Simulation summary

formula  space group  case  functional  remark  result  measured
AlICl6  P21  -  DSH  -  theoretical width of the largest electronic gap close to E$_F$ 4.908 eV; theoretical energy gap between occupied and unoccupied states 4.908 eV  -
Ca2VO3  Immm  neutral V vacancy, 36-atom cell  HSE06  doubtful  theoretical width of the largest electronic gap close to E$_F$ 1.227 eV  -
CoSc$_7$Br$_{12}$  R$\bar{3}$  point defect Se$_\text{Br}$ (site 1 of 2), 8.33% Se substitution  GGA-PBEsol  -  theoretical width of the largest electronic gap close to E$_F$ 1.016 eV; theoretical energy gap between occupied and unoccupied states 0.066 eV  -
LuY$_2$La$_3$O$_9$  P3m1  neutral point defect V$_\text{O}$ (next to 4 La), supercell of 45 atoms  DSH  -  theoretical width of the largest electronic gap close to E$_F$ 4.173 eV; theoretical energy gap between occupied and unoccupied states 1.766 eV  -
NbInO$_4$  C2/m  point defect Cd$_\text{In}$, sublattice concentration 1/6  HSE06  doubtful: the run may have ended in a false, metastable or unconverged electronic or spin state  theoretical width of the largest electronic gap close to E$_F$ 4.892 eV; theoretical energy gap between occupied and unoccupied states 0.000 eV  -
SrH$_2$PbO$_2$Br$_2$  Cm  -  DSH  -  theoretical width of the largest electronic gap close to E$_F$ 5.414 eV; theoretical energy gap between occupied and unoccupied states 5.414 eV  -
Ta$_2$Bi$_4$O$_{11}$  P$\bar{1}$  point defect Ge$_\text{Ta}$ (site 2 of 2), sublattice concentration 1/4  LDA  -  theoretical width of the largest electronic gap close to E$_F$ 2.408 eV; theoretical energy gap between occupied and unoccupied states 0.000 eV  -
MgCd2SSe2  Imm2  Bi substituting for Se, 1 in 10  PBE0-1/3  -  theoretical width of the largest electronic gap close to E$_F$ 2.026 eV; theoretical energy gap between occupied and unoccupied states 2.026 eV; total spin moment per cell 1 Bohr magnetons; maximum site-projected spin moment 0.306 Bohr magnetons  -
chalcopyrite SnCdP$_2$  I$\bar{4}$2d  point defect Se$_\text{Cd}$, 25% Se substitution  HSE06  -  theoretical width of the largest electronic gap close to E$_F$ 0.738 eV; theoretical energy gap between occupied and unoccupied states 0.738 eV  undoped SnCdP2 (I-42d): band gap = 1.2 eV
Bi$_3$Ba$_4$KO  I4/mcm  -  HSE06  -  theoretical width of the largest electronic gap close to E$_F$ 1.218 eV; theoretical energy gap between occupied and unoccupied states 1.218 eV  -
MoV$_2$TiO$_{10}$  P4  neutral point defect Cu$_\text{i}$, supercell of 28 atoms  HSE06  doubtful  theoretical width of the largest electronic gap close to E$_F$ 1.058 eV  -
IrSr$_4$O$_6$  R$\bar{3}$c  -  optB88-vdW  -  theoretical width of the largest electronic gap close to E$_F$ 2.243 eV; theoretical energy gap between occupied and unoccupied states 0.000 eV  -